Simulation summary

compound, space group, case, functional, remark, result
TaNbCrRu (110) surface, P4mm, slab thickness = 8.7 Å, HSE06 hybrid DFT, -, calculated band gap 0.0 eV
HfTi4N4, I4/m, -, SevenNet-0 (machine-learned potential), -, shear modulus (Hill average) 114.7 GPa; Young's modulus (Hill average) 296.6 GPa; elastic constant C11 418.8 GPa; elastic constant C12 140.1 GPa; elastic constant C13 139.6 GPa; elastic constant C33 477.7 GPa
HfTi2Al2, -, "(100) slab, ≈7-Å-thick layer with the outermost Al substituted by In, indices in the ordered crystal's lattice basis", r2SCAN meta-GGA, -, work function 4.0 eV
Pt3Si (110) surface, C2/m, slab thickness = 9.1 Å, DFT (PBEsol), -, work function 5.5 eV
Pt4Cu3, R3, -, r2SCAN meta-GGA, -, density of states within about 0.4 eV of the Fermi level 0.752 states/eV per atom
ordered Sr0.5Ca0.5HfSb2, P2/m, -, DFT-LDA, doubtful: it includes the strain energy of another functional's geometry, energy of mixing from CaHfSb2 and SrHfSb2 in the R-3m structure 6.002 meV/atom
LaB7C, P-6m2, -, HSE12, -, calculated band gap 0.0 eV
Cu2MoSe4, I-42m, "2D sheet, 3-layer", optPBE-vdW, -, hole mass (harmonic mean over directions) 0.647 m_e
LaGd3Cd12, P-6m2, -, MACE-MPA-0 (machine-learned potential), -, formation energy -0.3 eV per atom
dithallium oxide, R-3m, "2D sheet, 4-layer", rev-vdW-DF2, -, mean electron effective mass 0.43 electron masses
Mg5ZnGe3O12, P1, -, PBEsol+D3(BJ), -, calculated band gap 3.1 eV
Hf2AlSi2, Immm, -, DFT (PBEsol), -, density of states within about 0.2 eV of the Fermi level 0.402 states/eV per atom; shear modulus (Hill average) 86.83 GPa; Young's modulus (Hill average) 217.6 GPa; Poisson's ratio (Hill average) 0.253; longitudinal speed of sound in a polycrystal 5.430 km/s; transverse speed of sound in a polycrystal 3.122 km/s